Simulation summary

At the HISS level, a Ge dangling bond backed by two Si and one Ge near the interface of SiO2 on relaxed Si0.75Ge0.25(001) (1.4 Å into the Si0.75Ge0.25 from interface 1, total charge 0, reaction: Ge• + H2O → Ge-OH + H) (remark: one path at one site in one model; the bonds that change differ from those named; the released atom ends up bonded, not free; not checked against measurements) shows an energy change from the isolated neutral dangling bond and gaseous H2O to the initial state of 0.21 eV.